Calculated properties

DFT-r2SCAN predicts that Sc8Ru2Ga (Imm2) has an interband ε2 (0.5 eV) of 47, an interband ε2 (0.75 eV) of 39, an interband ε2 (1 eV) of 26, an interband ε2 (1.25 eV) of 23, an interband ε2 (1.5 eV) of 22 and an interband ε2 (2 eV) of 22.